Simulation summary

rutile tin dioxide, S on the O site, net spin 1 μB at charge +5 and 0 μB at charge +4
functional: DD-r2SCAN
remark: one charge is never the lowest (negative U); the same atoms are lower as another defect; it has rearranged away from the named sites; an unsure charge correction
mass-weighted displacement ΔQ between the charge states (+5/+4): 7.49 amu^½ Å
largest displacement of an atom between the charge states (+5/+4): 0.57 Å

the reaction Cu(hfac)(cod)(g) + 4/3 (CH3)3CNH2(g) → Cu(s) + 11/8 cyclo[CHCHCHCHCHCHCHCH](g) + 4/3 CH3C(CH2)CH3(g) + 2 CO(g) + 2/3 N2(g) + 6 HF(g), cod: 1,5-cyclooctadiene, hfac: hexafluoroacetylacetonate
functional: RPBE//rev-vdW-DF2
remark: this method missed its lab check, putting depositions too far uphill
electronic reaction energy: 1.89 eV
reaction free energy with each gas at 1 bar (200 °C): -5.57 eV
reaction free energy with each gas at 1 bar (300 °C): -6.98 eV
reaction free energy with each gas at 1 bar (400 °C): -8.38 eV